rhombohedral NaNCO (R3̄, #148) / HSE06 hybrid DFT / calculated smallest direct gap 6.396 eV